Computed values

crystal & symmetry & method & result \\
\hline
Ca4BiSbI2 & P2/m & r²SCAN+rVV10 & nearest neighbours (Ca–Sb) 3.08 Å; nearest neighbours (Ca–Bi) 3.11 Å; nearest neighbours (Ca–I) 3.43 Å \\
K2RuCl2F4 & C2/m & r2SCAN & electron density of states mass 19 m_e; effective density of conduction states at 300 K 2.1e+21 per cm³; distance to the next conduction band of its spin 0.00 eV; hole mass 46 m_e; hole density of states mass 14 m_e; effective density of valence states at 300 K 1.4e+21 per cm³ \\
Ca2LaN & P4/nmm & r²SCAN+rVV10 & width of hyperbolic range 0.00 eV; mean interband ε2 from 800 to 2500 nm 19 \\
RbCm(SO4)2 & P2/c, No. 13 & r2SCAN & electron density of states mass 39 m_e; effective density of conduction states at 300 K 6.2e+21 per cm³; distance to the next conduction band of its spin 0.02 eV; hole mass 34 m_e; hole density of states mass 21 m_e; effective density of valence states at 300 K 2.5e+21 per cm³ \\
Hf6PdSn2 & P-62m, No. 189 & r2SCAN & states at the Fermi level per eV per atom of its element (Hf 5d) 0.76; states at the Fermi level per eV per atom of its element (Pd 4d) 0.14; states at the Fermi level per eV per atom of its element (Sn 5s) 0.010; states at the Fermi level per eV per atom of its element (Sn 5p) 0.18 \\
La3Mg2Al & P-3m1, No. 164 & r2SCAN & interband ε2 (3 eV) 12; interband ε2 (5 eV) 3.6 \\
Na3Y3NpS8 & R-3m & r2SCAN & electron mass (in the ab plane) 2.9 m_e \\
C12S2Cl10 & C2/c, No. 15 & r²SCAN+rVV10 & electron effective mass 1.90 m_e \\
Sr2Zn15In2 & R-3m, No. 166 & r2SCAN & absorption of a small sphere in water (400 to 700 nm) 7.9 μm²/μm³; absorption of a small sphere in water (700 to 1350 nm) 2.7 μm²/μm³ \\
Mg2Cu2AgZn5 & P4/mbm, No. 127 & r2SCAN & states at the Fermi level 0.30 per eV per atom \\
Ce(NH3)6(BH4)3 & P2_12_12, No. 18 & r²SCAN+rVV10 & electrons per atom (filled shells, N 2p) 4.3; band centre from the valence band top (filled shells, N 2p) -6.96 eV; electrons per atom (filled shells, H 1s) 0.7; band centre from the valence band top (filled shells, H 1s) -6.70 eV; electrons per atom (filled shells, Ce 5d) 1.3; band centre from the valence band top (filled shells, Ce 5d) -4.86 eV \\
CsFe2F6 & Pnma, No. 62 & HSE06 & calculated band gap 1.43 eV \\